Calculated properties

## BiSbS$_{3}$, isolated sheet
HSE06@PBE results
calculated energy band gap: 1.19 eV

## rock-salt magnesium selenide (space group #225)
DFT (PBEsol) results
calculated lowest direct band-gap energy E$_{dir}$: 2.510 eV
observed: MgSe (zinc blende, F-43m): band gap = 4.05 eV (300 K)

## GdZnTl (space group #194), +0.8% (0001) biaxial strain
PBE+U results
largest atomic spin magnetic moment: 7.264 μB

## dyscrasite (Ag$_{3}$Sb) (space group #25), -1% (100) biaxial strain
r2SCAN meta-GGA results
calculated energy band gap: 0.00 eV
observed: unstrained Ag3Sb (phase not stated): band gap = 0 eV (metallic, no gap)

## TiNbO4 (space group P21)
DFT (PBEsol) results
D$_{calc}$: 5.606 g/cm³
average distance from each atom to its closest neighbor: 1.993 angstrom
lattice constant a: 4.912 angstrom
lattice parameter b: 4.926 angstrom
c-axis lattice parameter: 5.130 angstrom
β angle of the conventional unit cell: 102.2 deg

## CsW$_{3}$Cl$_{9}$ (space group #147)
PET-MAD-S 1.6 (machine-learned potential) results
cell volume per atom: 26.1 A^3/atom

## ordered W$_{0.5}$Mo$_{0.5}$SSe (space group #156), -0.75% (0001) biaxial strain
GFN1-xTB (tight binding) results
direction-averaged hole mass m$_{h}$ (harmonic mean): 0.727 m_e
strain-induced change in total energy: 1.239 meV atom⁻¹
mean in-plane normal stress in the tension-positive convention: -1.460 GPa

## B2 LiMg
AM05 results
DOS near E$_{F}$ (about ±0.2 eV): 0.407 states/eV per atom
average electron speed at the Fermi level: 9.022 10⁵ m/s

## Ge4S4Te3Se, sheet
HSE06 hybrid DFT results
remark: doubtful: this k-mesh is coarse for a metal
vacuum work function: 4.69 eV

## ordered PbHf$_{0.5}$Ti$_{0.5}$O$_{3}$ (space group #87)
DFT (PBE) results
calculated energy band gap: 2.17 eV

## TaWS3Se (space group P3m1), +1% biaxial strain in the (0001) plane
PBE+D3(BJ) results
lattice constant a: 3.293 angstrom
c-axis lattice parameter: 12.14 angstrom
D$_{calc}$: 7.864 g/cm³
average distance from each atom to its closest neighbor: 2.465 angstrom
shortest center-to-vertex distance in the Se coordination polyhedron: 2.547 angstrom
maximum first-shell bond length around selenium: 2.547 angstrom

## HfSnO$_{4}$ (space group #65), -0.75% (001) biaxial strain
DFT-LDA results
calculated lowest direct band-gap energy E$_{dir}$: 2.170 eV